Calculated properties

TM predicts that the (110) CuScSrSeTe2 surface (space group Cmcm) (film thickness 7.9 Å) has an ionization potential (IP) of 4.76 eV.

HSE06+D3 predicts that a sheet of TeS2 (space group C2) (number of layers: 2) has an ionization potential (IP) of 6.19 eV.

r2SCAN gives the (010) Li3Cs2At5 surface (space group C2/m) (film thickness 9.6 Å) an ionization potential (IP) of 5.66 eV.

r2SCAN gives the (100) CoBa2B2O6 surface (space group C2/m) (film thickness 8.3 Å) (remark: not the ground state) an ionization potential (IP) of 3.16 eV.

LDA gives a sheet of MoSeTe (space group Pnnm) (number of layers: 2) an ionization potential (IP) of 5.28 eV.

optB86b-vdW gives a sheet of ZrICl (space group C2/m) (number of layers: 2) an ionization potential (IP) of 4.24 eV.

rSCAN predicts that a sheet of Sn3S4Se2 has an ionization potential (IP) of 6.57 eV.

TASK predicts that the (100) MgCs2I4 surface (space group I4/mmm) (film thickness 8.7 Å) has an ionization potential (IP) of 5.23 eV.

PBEsol predicts that the (001) surface of CaLaAgTe3 (space group P21/m) (9.5 Å film) has an ionization potential (IP) of 4.91 eV.

PBEsol+D3 predicts that the (11-20) CaRbCl3 surface (space group R3c) (film thickness 3.8 Å) has an ionization potential (IP) of 6.34 eV.

HSEsol gives the (100) SrRbSb surface (space group P4/nmm) (film thickness 14.0 Å) an ionization potential (IP) of 3.55 eV.

rev-vdW-DF2 predicts that the (110) ZnMg2N2 surface (space group I4/mmm) (film thickness 6.6 Å) has an ionization potential (IP) of 4.60 eV.

N12 predicts that a (11-20) film of Y2CF2 (≈7-Å-thick layer, indices in the ordered crystal's lattice basis) has an ionization potential (IP) of 2.72 eV.

r2SCAN predicts that the (001) Al3LaO6 surface (space group C2/c) (film thickness 10.9 Å) has an ionization potential (IP) of 6.12 eV.

N12 predicts that the (110) AlInP2 surface (space group I-42d) (film thickness 6.0 Å) has an ionization potential (IP) of 5.38 eV.

LDA gives the (100) surface of CdSe (space group Pmmn) (6.5 Å film) an ionization potential (IP) of 6.00 eV. In the lab, CdSe (P63mc) shows an ionisation energy of 6.65 eV.

LDA gives the (100) AlInCu2S2Se2 surface (space group C2) (film thickness 13.8 Å) an ionization potential (IP) of 4.89 eV.

r2SCAN predicts that the (11-20) Ga3InP3As surface (space group R3m) (film thickness 4.0 Å) has an ionization potential (IP) of 5.72 eV.

optB88-vdW gives the (11-20) LaCaAsSe surface (space group R3m) (film thickness 12.8 Å) an ionization potential (IP) of 3.88 eV.

r2SCAN predicts that the (010) Zn3Mg2SSe4 surface (space group Cm) (film thickness 4.0 Å) has an ionization potential (IP) of 6.35 eV.

r2SCAN gives the (001) SrSeO3 surface (space group P2_1/m) (film thickness 12.5 Å) an ionization potential (IP) of 5.78 eV.

PBEsol predicts that the (010) surface of TlFeBr3 (space group Pnma) (5.7 Å film) has an ionization potential (IP) of 5.27 eV.

rMS-RPBEl predicts that a neutral Al-on-Ga antisite in a sheet of AlGaSe3 (60 atoms/cell) has an ionization potential (IP) of 6.15 eV.

r²SCAN+D3(BJ) gives the (100) AgRbO2 surface (space group C2/c) (film thickness 13.1 Å) an ionization potential (IP) of 5.04 eV.